Compound; Case; Functional; Remark; Result
2D GeS (monolayer, SnS prototype); with +2% strain applied along armchair at constant zigzag lattice parameter, initialized polar and then relaxed; r²SCAN+rVV10; not checked against measurements; "length of the armchair lattice vector 4.688 angstrom; lattice period along the zigzag axis 3.535 angstrom; distance between the top and bottom atomic planes 2.60 angstrom; polar metal displacement (armchair direction) 0.734 angstrom; in-plane polarization P_2D 555 pC/m; effective charge from the dipole moment per metal atom divided by its polar displacement 3.9 e"
an SnS-type monolayer of SnSe; at -1% biaxial strain, relaxed from a polar start; DFT-PBEsol; "not checked against measurements; it has no polar well"; "length of the armchair lattice vector 4.194 angstrom; lattice period along the zigzag axis 4.195 angstrom; distance between the top and bottom atomic planes 2.72 angstrom; polar metal displacement (armchair direction) -0.001 angstrom; 2D membrane stress in the armchair (AC) direction (+ tensile, − compressive) -0.90 N/m; zigzag component of the 2D stress (tension taken as positive) -0.89 N/m"
monolayer SnS in the SnS-type structure; polar initial guess, then relaxed; DFT (LDA); not checked against measurements; "length of the armchair lattice vector 4.028 angstrom; lattice period along the zigzag axis 4.001 angstrom; distance between the top and bottom atomic planes 2.88 angstrom; polar metal displacement (armchair direction) 0.115 angstrom; in-plane polarization P_2D 113 pC/m; effective charge from the dipole moment per metal atom divided by its polar displacement 5.0 e"
2D GeSe (monolayer, SnS prototype); with -2% strain applied along armchair at constant zigzag lattice parameter, initialized polar and then relaxed; r²SCAN+rVV10; not checked against measurements; "length of the armchair lattice vector 4.523 angstrom; lattice period along the zigzag axis 3.772 angstrom; distance between the top and bottom atomic planes 2.57 angstrom; polar metal displacement (armchair direction) 0.529 angstrom; in-plane polarization P_2D 484 pC/m; effective charge from the dipole moment per metal atom divided by its polar displacement 4.9 e"